Within r2SCAN+rVV10, the band of the Si-O stretch of OH bonded to Si (mixed with the bend of OH bonded to Si; motion of the slab's own bonds; 7 modes per cell) at the reacting site before the step O-SiMe3* + WF6 → O-WF5* + SiMe3F (earlier: SiMe3(NMe2) binds at O-H and loses NMe2 as HNMe2) on (101)-oriented alpha-cristobalite SiO₂ with 4.9 Q3 Si-OH surface sites per nm² (slab model with a cell area of 1.6 nm²) (remark: such values missed their lab check in r2SCAN+rVV10) is found to have a minimum harmonic wavenumber among the band's modes of 892 cm^-1, a harmonic wavenumber of the highest mode in the band of 975 cm^-1, a vibrational wavenumber (harmonic, probing field normal to the surface) of 928 cm^-1 and a harmonic wavenumber for an electric field parallel to the surface of 911 cm^-1.

Within r2SCAN ΔSCF on r2SCAN+rVV10 geometries, an F atom (bonded to C; F-C 1.38 Å; one of 2 alike) of intact adsorbed hexafluorobutadiene on pristine Ru(0001) (adsorbate coverage of 0.99 per nm²) (remark: not checked against measurements) is found to have a ΔE_B(F 1s) + Φ(adsorbate-free surface), relative to the average over 2 F bonded to C in gaseous C₄F₆ of -4.21 eV, an initial-state part of the F 1s shift (relative to F bonded to C in gaseous C4F6, a mean over 2 such atoms, after adding the adsorbate-free surface's work function) of -1.35 eV and a final-state (screening) part of the F 1s shift (relative to F bonded to C in gaseous C4F6, a mean over 2 such atoms, after adding the adsorbate-free surface's work function) of -2.86 eV.

Within BEEF-vdW on rev-vdW-DF2 geometries, an ordered monolayer of the thiol C11H22S (R-SH → RS* + ½ H2, R = undec-10-enyl) on pristine Cu(100) (5.26 molecules per square nanometre, with 2 in the computational cell) (remark: not checked against measurements) is found to have a bare-substrate work function of 4.74 eV.

Within r2SCAN+rVV10, zinc blende Al0.67Sc0.33N with C on 4.17% of the anion sites and O on 4.17% of the anion sites (zero stress, one Al₃₂Sc₁₆C₂N₄₄O₂ special quasirandom structure (SQS)) (remark: not checked against measurements) is found to have a lattice parameter a of 4.538 Å.

the aqueous cleavage of the Si-H bond of SiH2(CH3)-H (a cluster model of hydrogen-rich SiC or SiCO) by OH⁻ (3 further explicit waters, etchant at 1 mol/L, associative path) was studied in ωB97M-V/C-PCM//B3LYP-D4 (remark: this method missed its lab check), where its Gibbs energy of activation at 25 °C taken as the largest increase from the reactants or any preceding minimum equals 61.3 kJ mol⁻¹ and its log₁₀(k_TST/s⁻¹) per bond (25 °C, [etchant] = 1 M) equals 2.1.

Within r2SCAN+rVV10 on rescaled PBEsol geometries, Co(61̄5̄0) (space group P6₃/mmc, No. 194) (vicinal, unreconstructed, terrace plane: (101̄0), terrace termination: short d_12, edge termination: 2nd lowest PBEsol energy, min. CN: 5 (Co)) (remark: not checked against measurements) is found to have a workfunction of 4.6 eV. Experimentally, Co (phase not stated) has a work function of 5 eV (typical literature value).

An O atom (bonded to 1 Ga and 2 Zn; 2.83 Å from the defect) at interstitial H (charge +1; as a hydroxyl; nearest metals Zn at 2.4 Å, In at 2.5 Å, Zn at 2.7 Å, In at 2.8 Å and Ga at 2.8 Å) in amorphous phase of In-Ga-Zn-O with 3:1:2 cation stoichiometry was studied in HSE06 on r2SCAN geometries (remark: such values missed their lab check; a learned potential made the glass), where its ¹⁷O quadrupolar coupling constant C_Q equals 4.77 MHz.

Within r2SCAN+rVV10 on rev-vdW-DF2 geometries, an ordered monolayer of the thiol C18H38S (R-SH → RS* + H*, R = octadecyl, H* on a surface anion) on pristine m-ZrO₂(001) (2.48 molecules per square nanometre, with 2 in the computational cell) (remark: this kind of calculation missed its lab check; such changes were mostly too negative; the surface may rebuild to a lower form; includes a rearrangement of the surface) is found to have a vacuum level shift ΔE_vac on coating, excluding band bending of -0.55 eV.

Within PBE0-D3(BJ) on r2SCAN+rVV10 geometries, one He atom in a-La₂O₃ (most stable site in a single supercell, center 2.8 Å from the nearest unperturbed host atom, shortest guest–host distance d(He–La) = 2.82 Å) (remark: not checked against measurements; a learned potential made the glass) is found to have a solution energy E_sol (gas-phase reference, negative = bound) of 0.02 eV.

Within LAK on r2SCAN geometries, an O atom (bonded to 4 In at 2.11 to 2.64 Å) in amorphous In₂O₃ (defect-free, melt-quenched sample 5) (remark: such values missed their lab check; a learned potential made the glass) is found to have a ¹⁷O quadrupolar coupling constant C_Q of 1.93 MHz.

An O atom (bonded to 4 Zn; 3.96 Å from the defect) at an O vacancy (charge +2; the missing O was bonded to 1 Ga and 2 Zn; nearest metals Zn at 2.1 Å, Zn at 2.1 Å, Ga at 2.5 Å, Zn at 2.9 Å and Zn at 3.3 Å) in amorphous Ga-Zn oxide (Ga:Zn = 1:2) was studied in r²SCAN (remark: such values missed their lab check; a learned potential made the glass; includes a lasting rearrangement of the glass), where its ¹⁷O quadrupolar coupling constant C_Q equals -2.55 MHz and its EFG asymmetry parameter η equals 0.56.

Within HSE06 ΔSCF on r2SCAN geometries, the tin–sulfur complex (SnHf–SO) in monoclinic HfO₂ (space group P2₁/c, No. 14) (charge 0, on the O site with 3 Hf at 2.04 to 2.14 Å, atom: Sn with 5 O at 2.01 to 2.20 Å and 1 S at 2.31 Å, part of the defect) (remark: such values missed their lab check, which had only other elements) is found to have a Sn 3d core-level binding energy shift relative to substitutional Sn on the Hf site in charge state 0 of -0.25 eV.

Within PBEsol on HSE06 geometries, Be on Si's site in 4H-SiC (space group P63mc) (4H polytype, charge 0, spin 1, on the hexagonal site of Si, about Cs symmetry) is found to have a net unpaired spin on all beryllium atoms combined of 0.09 electrons, a net unpaired spin on all carbon atoms combined of 1.75 electrons and a net unpaired spin on all silicon atoms combined of 0.16 electrons.

Within r²SCAN, an In atom (with a share of the trapped electrons; neighbours O at 2.06, 2.09, 2.11 and 2.25 Å; nearest metal In at 2.85 Å; 6.52 Å from the defect) at interstitial H (charge -1; as a hydroxyl; nearest metals In at 2.5 Å, In at 2.5 Å, In at 2.6 Å, In at 2.8 Å and In at 3.2 Å) in a-In-Ga-O (cation ratio In:Ga = 3:1) (remark: a learned potential made the glass; metals trap two of the electrons, and in HSE06 such forms are almost never as stable as charge +1; includes a lasting rearrangement of the glass) is found to have a change in s-orbital occupation in the atomic sphere relative to the same atom in the defect-free structure of 0.06.

diffusion of the pair of substitutional C and a vacancy on Si sites along the coincidence interface of C54 TiSi2(001) with Si-terminated 3C-SiC(111) (lattice-matched with 3:7 surface cells at a relative rotation of 10.7°, SiC lattice strained 1.6% and 1%, lattice parameters ordered a < b < c) was studied in r²SCAN (remark: this method missed its lab check; an idealized interface), where its defect segregation energy with respect to bulk TiSi₂ (negative = bound) equals -3.16 eV.

The zinc–tungsten complex (ZnGa–WIn) in InGaZnO₄ (space group P2/m, No. 10) (Ga and Zn arranged in ordered rows, charge 0, total spin 1, In site with 6 O neighbours averaging 2.19 Å, close to Cs symmetry) was studied in DD-PBE0 on HSE06 geometries (remark: sensitive to the k-mesh), where its net unpaired spin on all gallium atoms combined equals 0.00 electrons, its net unpaired spin on all indium atoms combined equals 0.07 electrons, its net unpaired spin on all oxygen atoms combined equals 0.39 electrons, its net unpaired spin on all tungsten atoms combined equals 1.52 electrons and its net unpaired spin on all zinc atoms combined equals 0.01 electrons.

the reaction Al(CH3)2Cl* → Al(CH3)Cl* + CH3* on Rh(100) was studied in harmonic transition-state theory on RPBE//rev-vdW-DF2 (remark: it probably has a faster way to split; the saddle is mainly another motion than the bond's breaking), where its log10 k_f(200 °C) in s⁻¹ equals 12.9, its log10 k_f(300 °C) in s⁻¹ equals 12.8, its log10 k_f(400 °C) in s⁻¹ equals 12.8, its base-10 logarithm of the per-site reverse rate constant in s⁻¹ at 300 °C and unit coverages equals 8.6 and its log10 of the fraction of gas-phase collisions with the surface that lead to reaction at 300 °C equals 0.0.

A primary Se recoil in WSe₂ (2H, PKA with 3 W neighbours, 150 atoms, T = 0 K, r2SCAN+rVV10 lattice, ≈3° from one bond vector, heading into that neighbour, 3° from the closest bond vector, θ_c = 46°, passing 0.1 Å from the W atom 2.5 Å ahead, one run with E_PKA = 35.7 eV) was studied in r2SCAN molecular dynamics, where its ΔE_pot at 692.94 fs (relative to the pristine crystal) equals 18.42 eV and its ΔE_pot at 1040.77 fs (relative to the pristine crystal) equals 17.15 eV.

the reactant complex of the gas-phase reaction MoH2Cp2 + Si(CH3)(OSiH3)3 → MoH2(CH3)Cp + Si(OSiH3)3(cyclo[CHCHCHCHCH]) (singlet; second reactant: a molecular model of a methyl; surface modeled: a low-k organosilicate) was studied in ωB97X-D3(BJ), where its Si–C distance (bond formed in the reaction) equals 4.27 Å and its bond order (Mayer) of the Si–C bond formed on going from reactants to products equals 0.00.

Mn on Al's site in wurtzite AlN (space group P63mc) (charge -1, spin 5/2, about C3v symmetry, nucleus: Mn with 4 N at 2.06 to 2.08 Å, part of the defect and with the most spin) was studied in PBEsol on HSE06 geometries, where its net unpaired spin inside the atomic Voronoi polyhedron equals 4.292 electrons.

[Ba(C₂H₅O₇P₂)(H₂O)₆]- in aqueous media (distorted dodecahedral, singlet, ligand bound by 2 phosphoryl O, protonated at alcohol O and phosphoryl O; ligand, in any protonation state: 1-hydroxyethane-1,1-diphosphonate) was studied in ωB97M-V/SMD//B3LYP-D4 with no outer waters, where its HOMO energy equals -9.232 eV, its E_LUMO (possibly a diffuse state) equals 0.353 eV, its implicit-solvent free energy of solvation equals -631.9 kJ mol⁻¹ and its μ about the COM equals 36.89 D.

Within rev-vdW-DF2//r2SCAN+rVV10, the reaction Ge-H* + Hf(NEtMe)4 → Ge-NEtMe* + HfH(NEtMe)3 (ligand's swap with surface hydrogen) on Ge(100)-(2×1) with H-Ge-Ge-H surface dimers (1.28 nm² simulation cell) (remark: not checked against measurements; crowded by its periodic images) is found to have an activation energy with respect to the adsorbed reactant of 0.91 eV, an apparent barrier referenced to separated reactants of 0.15 eV and an E_b,rev referenced to the adsorbed products of 0.15 eV.

an O vacancy near the interface of amorphous HfO2 on monolayer WS2 (6.1 Å into the amorphous HfO2 from interface 1, total charge 0, reaction: the O vacancy + H2 → 2 H on its cations) was studied in RPBE (remark: one path at one site in one model; the H2 is bound to the site; not checked against measurements), where its initial-state energy relative to the isolated neutral site and gas-phase H₂ equals 0.63 eV, its transition-state energy, E_TS, with the bare neutral site and H₂ in the gas phase as the energy zero equals 0.72 eV and its ΔE_FS vs. neutral site + H₂(g) equals -0.75 eV.

Within HSE06, Au on Si's site next to interstitial Cr in diamond cubic Si (space group Fd-3m) (net spin 3 μB at charge 0 and 4 μB at charge -1) (remark: such barriers missed their lab check, and real ones can be far lower) is found to have a Marcus barrier for electron capture in charge state 0 of 0.00 eV and a Marcus-theory energy barrier to hole capture, initial charge -1 of 2.09 eV.